* orthorhombic GdLiO₂ in No. 62: r²SCAN and HSE06 low-frequency dielectric constant 15.9